First-principles data

cubic Y2O3 [Ia-3], F on O's site next to N on O's site, charge -1, spin 1/2, about C1 symmetry, nucleus: Y with 5 O at 2.23 to 2.36 Å and 1 F at 2.32 Å, with the most spin by DD-PBE0 on HSE06 geometries (remark: hardly checked against measurements for such a metal; this charge is never the stable one; the orbital term is left out, and may be large; the isotropic part lacks core polarization) -> ⁸⁹Y isotropic hyperfine coupling constant -34.0 MHz, ⁸⁹Y dipolar hyperfine coupling constant T (A∥ = A_iso + 2T) -3.32 MHz